## Hf2TeOH2Br2 in Pm
HSE06+D3 results
mean O-site bond distance (CN = 6): 2.202 Å